Simulation summary

Sc₃B₅Sb [No. 63] / DFT-r2SCAN / K_0 81 GPa
AgCsI₂ [No. 63] / DFT-HSE06 / calculated electronic band gap 3.24 eV
Al₃BeMgBO₈ [No. 31] / DFT-HSE06 / calculated smallest direct gap 8.29 eV
Ga₄Mg₃O₉ [No. 12] / DFT-r2SCAN / hole self-trapping energy 0.82 eV / separation between the STH level and the top of the valence band 1.97 eV